First-principles data

When a surface O atom (bonded to 3 Al, and to Ti of the adsorbate; 0.1 Å below the adsorbate-free surface's top heavy atom; one of 3 alike) beside intact adsorbed Ti(OiPr)4 on bare α-Al2O3(0001) (coverage 0.73 per nm²) is calculated with r²SCAN+rVV10, the shortest O–Al bond length is 1.77 Å, the longest O-Al bond distance is 1.95 Å and the bond length between surface O and adsorbate Ti is 2.30 Å.